1. (101)-oriented alpha-cristobalite SiO2 with a silanol number of 4.9 OH/nm2 (all single silanols), reaction La-O-H* + ZnEt2 → La-O-ZnEt* + C2H6 (next cycle's ligand exchange; following O-H* + LaCp3 → O-La(C5H5)2* + CpH and then O-La(C5H5)2* + H2O → O-La(C5H5)(OH)* + CpH and then O-La(C5H5)(OH)* + H2O → O-La(OH)2* + CpH; the grafted La is bonded to two O and two OH of the surface), 1.63 nm² cell: r2SCAN+rVV10 (remark: not checked against measurements; includes a rearrangement of the surface; other bonds change too; the starting surface has a lower form) reactant adsorption energy (negative if bound) -1.38 eV